DFT results

[r²SCAN+rVV10] ordered Sc₀.₆In₀.₂Al₀.₂N (C2/c, #15) (remark: doubtful: it includes the strain energy of another functional's geometry): configurational energy (Imm2 ordering taken as zero) = -16.71 meV atom⁻¹
[LAK] HfTiVN₃ (C2/m, #12) (remark: doubtful: it includes the strain energy of another functional's geometry): configurational energy (Imm2 ordering taken as zero) = 10.11 meV atom⁻¹
[revPBE] HfNb₃N₄ (C2/m, #12) (remark: doubtful: it includes the strain energy of another functional's geometry): configurational energy (Imm2 ordering taken as zero) = -3.313 meV atom⁻¹
[DFT (r2SCAN)] ordered Ba₀.₅Sr₀.₅RuO₃ (Pmma, #51), ordered Pmma structure with 33% unlike-atom pairs (remark: doubtful: it includes the strain energy of another functional's geometry): configurational energy (Imm2 ordering taken as zero) = -5.630 meV atom⁻¹
[DFT-PBEsol] MgZn₂S₃ (Cc, #9) (remark: doubtful: it includes the strain energy of another functional's geometry): configurational energy (Imm2 ordering taken as zero) = -0.337 meV atom⁻¹
[r²SCAN+rVV10] Al₃P₂As (Cc, #9) (remark: doubtful: it includes the strain energy of another functional's geometry): configurational energy (Imm2 ordering taken as zero) = -0.361 meV atom⁻¹
[SCAN] Ta3NbN4 (C2/c) (remark: doubtful: it includes the strain energy of another functional's geometry): configurational energy (Imm2 ordering taken as zero) = -1.747 meV atom⁻¹